Calculated properties

PET-OMat-S (machine-learned potential) run on GeBi₂Se₄ in R3m, neutral Ge self-interstitial, 28-site supercell, all Δμ = 0 relative to the elemental phases (remark: doubtful: it includes the strain energy of another functional's geometry) finished: defect formation enthalpy ΔHf = 1.27 eV
revPBE run on ordered W₀.₅Mo₀.₅Se₁.₅Te₀.₅ in P3m1, neutral Se-on-W antisite defect, 24-site supercell, all Δμ = 0 relative to the elemental phases (remark: doubtful: it includes the strain energy of another functional's geometry) finished: defect formation enthalpy ΔHf = 3.98 eV